First-principles data

[PBEsol] AuIn4Sb5 (Imm2, #44) (remark: without LO-TO splitting): highest Γ-point phonon frequency = 170 cm-1
[r2SCAN] Zr3N2 (R-3m, #166), +2.4% strain along the [1-100] axis, no transverse cell relaxation (remark: without LO-TO splitting): highest Γ-point phonon frequency = 464 cm-1
[PET-OMAD-S (machine-learned potential)] CaPd5 (P6/mmm) (remark: without LO-TO splitting): highest Γ-point phonon frequency = 283 cm-1
[HISS] ZnYSi (I41md, #109) (remark: without LO-TO splitting): highest Γ-point phonon frequency = 373 cm-1
[HSE06] CoIrNb (P63/mmc, #194), +1.2% uniaxial strain parallel to [11-20] (remark: without LO-TO splitting): highest Γ-point phonon frequency = 243 cm-1
[HISS] SbRh3 (Pm-3m, #221), ε_biax = -2.4% in the (001) plane (remark: without LO-TO splitting): highest Γ-point phonon frequency = 279 cm-1
[r2SCAN] Co8Pd (I4/mmm, #139), ε_biax = +1% in the (001) plane (remark: without LO-TO splitting): highest Γ-point phonon frequency = 264 cm-1
[PET-OMAD-S (machine-learned potential)] AlCuMg (Imma, #74), 10 GPa (remark: without LO-TO splitting): highest Γ-point phonon frequency = 508 cm-1